Calculated properties

CuGa2SiN4 in P-6m2, +2.25% biaxial strain in the (0001) plane by PBEsol -> near-Fermi-level density of states (DOS, window half-width ≈ 0.2 eV) 0.197 states/eV per atom, strain energy 15.21 meV per atom, average in-plane stress (tensile positive) 10.12 GPa
Al5CuW2 in P4/mmm, ε = +1.6% along [100], all other strain components zero by PBE -> near-Fermi-level density of states (DOS, window half-width ≈ 0.2 eV) 0.122 states/eV per atom, strain energy 3.060 meV per atom, uniaxial stress (tension positive) 3.954 GPa
Cu2AgSn in Fm-3m, +2.25% biaxial strain in the (001) plane, other dimensions held by PBEsol -> near-Fermi-level density of states (DOS, window half-width ≈ 0.2 eV) 0.225 states/eV per atom, average Fermi velocity 11.81 10⁵ m/s, strain energy 10.50 meV per atom, average in-plane stress (tensile positive) 4.796 GPa
As2P5Cl3 in Cm by PBE+D3(BJ) -> near-Fermi-level density of states (DOS, window half-width ≈ 0.2 eV) 0.230 states/eV per atom